[r2SCAN-L] Sc₃SnN₂ (No. 194), neutral point defect Sc_Sn, 36-atom cell, from the pure elements (remark: doubtful: it includes the strain energy of another functional's geometry): E_form = 1.70 eV
[DFT (LDA)] RbTaSBr₄ (No. 5), neutral point defect Va_Br (3-fold site), 28-atom cell, from the pure elements (remark: doubtful: it includes the strain energy of another functional's geometry): E_form = 3.56 eV